Task: estimate the scalar-relativistic r2SCAN result for the isolated neutral O–Tc diatomic system (lowest electronic state found, positive if the Tc end is positive).
Answer: dipole moment μ at an interatomic distance of 1 Å -2.71 D, dipole moment μ at an interatomic distance of 1.1 Å -1.91 D, dipole moment μ at an interatomic distance of 1.2 Å -1.05 D, dipole moment μ at an interatomic distance of 1.3 Å -0.18 D, dipole moment μ at an interatomic distance of 1.4 Å 0.51 D and dipole moment μ at an interatomic distance of 1.5 Å 1.61 D

Q: What does ωB97X-D3(BJ) give for gaseous Ni(SiH3)Cl?
A: The electric dipole magnitude is 3.02 D.